First-principles data

1. CuPt-ordered Ga2PAs [R3m], (11-20) surface, 5.9 Å film: WC ionization energy 5.2 eV